Simulation summary

According to DFT-r2SCAN, Ba2CuReO6 (space group R-3m) has a volume of 13.9 Å³/atom.
According to DFT-r2SCAN, Dy(SeO3)Cl (space group Pnma) has an electron density of states mass of 12 m_e, an effective density of conduction states at 300 K of 1.1e+21 per cm³, a distance to the next conduction band of 0.00 eV, a hole mass of 4.1 m_e, a hole density of states mass of 7.3 m_e and an effective density of valence states at 300 K of 5e+20 per cm³.